Calculated properties

Q: What does PBEsol give for a large monolayer island on the (111) surface of Cu (Fm-3m) (unreconstructed, Wulff shape at 0 K from the A step (close-packed, with a square microfacet), the B step (close-packed, with a triangular microfacet) and the open step along [11-2]) (remark: the same calculation in r2SCAN+rVV10 missed its lab check)?
A: The fraction of the island perimeter made up of open steps along [11-2] is 1 %.